Calculated properties

Mg3Pt2ZnGa3 intermetallic [P-62m] by HSE06 => density of states within about 0.2 eV of the Fermi level 0.236 states/eV per atom
Au2Nb3 intermetallic [I4/mmm], at 3 gigapascals by HSEsol => density of states within about 0.2 eV of the Fermi level 0.579 states/eV per atom
Mo2TiSe6 [C2/m], on the lattice of Zr2TiSe6 by rVV10 => density of states within about 0.2 eV of the Fermi level 0.513 states/eV per atom
ScTi5 intermetallic [P-62m] by r2SCAN => density of states within about 0.2 eV of the Fermi level 0.897 states/eV per atom, Drude plasma energy (mean over directions) 3.035 eV, Drude plasma energy (in the basal plane) 3.219 eV, Drude plasma energy (along c) 2.628 eV, resistivity times mean free path, ρλ (mean over directions) 16.04 10⁻¹⁶ Ω m², resistivity times mean free path, ρλ (in the basal plane) 15.52 10⁻¹⁶ Ω m²
TaNbCTe2 [C2/m] by HISS => density of states within about 0.2 eV of the Fermi level 0.195 states/eV per atom
Ag4Cd intermetallic [Immm], using the Ag4Zn cell parameters by PBEsol => density of states within about 0.2 eV of the Fermi level 0.266 states/eV per atom
Pd4Zn2CdSn intermetallic [P4/mmm] by r2SCAN => density of states within about 0.2 eV of the Fermi level 0.363 states/eV per atom
Sc4C2SbP [P-6m2] by PBEsol => density of states within about 0.2 eV of the Fermi level 0.292 states/eV per atom, shear modulus (Hill average) 55.08 GPa, Young's modulus (Hill average) 141.8 GPa, elastic constant C11 170.3 GPa, elastic constant C12 97.97 GPa, elastic constant C13 61.19 GPa
FePt4 intermetallic [I4/m] by LDA => density of states within about 0.2 eV of the Fermi level 1.383 states/eV per atom, spin polarisation near the Fermi level -11.61 %, largest spin moment on one atom 2.959 μB
Sc3Al intermetallic [I4/mmm] by r2SCAN => density of states within about 0.2 eV of the Fermi level 1.016 states/eV per atom, mean Fermi velocity 1.811 10⁵ m/s, Drude plasma energy (mean over directions) 2.213 eV, Drude plasma energy (in the basal plane) 2.200 eV, Drude plasma energy (along c) 2.239 eV, resistivity times mean free path, ρλ (mean over directions) 26.56 10⁻¹⁶ Ω m²
L12 TaCo3 by SCAN => density of states within about 0.2 eV of the Fermi level 0.635 states/eV per atom, mean Fermi velocity 3.131 10⁵ m/s
platinum boride PtB [Pnma], using the NiB cell parameters by PBEsol => density of states within about 0.2 eV of the Fermi level 0.242 states/eV per atom
manganese zinc silicide MnZnSi [I4/mmm] by PBEsol => density of states within about 0.2 eV of the Fermi level 0.641 states/eV per atom, spin polarisation near the Fermi level -26.73 %, largest spin moment on one atom 0.372 μB
In3Au4Zn intermetallic [P4/mmm] by GAM => density of states within about 0.2 eV of the Fermi level 0.421 states/eV per atom
Ti2TaCu3 [P2/m], on the lattice of Ti2TaAl3 by r2SCAN => density of states within about 0.2 eV of the Fermi level 1.148 states/eV per atom, Drude plasma energy (mean over directions) 5.144 eV, resistivity times mean free path, ρλ (mean over directions) 7.548 10⁻¹⁶ Ω m²
lead selenide Pb3Se4 [C2/m], using the Sn3Se4 cell parameters by r2SCAN => density of states within about 0.2 eV of the Fermi level 0.435 states/eV per atom
InGa3P3Sb [R3m] by r²SCAN+SOC => density of states within about 0.2 eV of the Fermi level 0.109 states/eV per atom
Ni2CuAl2 intermetallic [P3m1] by LDA => density of states within about 0.2 eV of the Fermi level 0.532 states/eV per atom
ordered InP0.25Sb0.75 [R3m], -4.5% equibiaxial strain in (0001) by r2SCAN => density of states within about 0.2 eV of the Fermi level 0.033 states/eV per atom, energy relative to the unstrained cell 44.29 meV/atom, mean in-plane stress, positive in tension -5.098 GPa
Au2AgGa intermetallic [P4/mmm], using the Pd2AgGa cell parameters by LDA => density of states within about 0.2 eV of the Fermi level 0.254 states/eV per atom, mean Fermi velocity 10.69 10⁵ m/s
PtNiGe2Si2 [R-3m], uniaxial [0001] strain of -1.2% by HISS => density of states within about 0.2 eV of the Fermi level 0.250 states/eV per atom, energy relative to the unstrained cell 1.024 meV/atom, uniaxial stress, positive in tension -1.960 GPa
vanadium aluminum oxide V2AlO [P6_3/mmc] by LDA => density of states within about 0.2 eV of the Fermi level 0.746 states/eV per atom
MnP-type PtGe [Pnma] by HSE06 => density of states within about 0.2 eV of the Fermi level 0.193 states/eV per atom
CuAl2-type Ta2Ni [I4/mcm], on the lattice of Ta2Si by LDA => density of states within about 0.2 eV of the Fermi level 1.109 states/eV per atom